* Sn3TeSe3S2 (space group R3): PBEsol mean atomic volume 26.0 Å³ per atom